Crystal & Theory & Remark & Forward barrier Ea,fwd, referenced to the adsorbed reactant [eV] \\
\hline
reaction SiH2F(a) → SiH2(a) + F(a) on IrSi(011), Si termination, b < a < c axis convention & r2SCAN+rVV10//rev-vdW-DF2 & the same calculation in rev-vdW-DF2 missed its lab check; the saddle has no imaginary mode on a rigid slab & 0.36 \\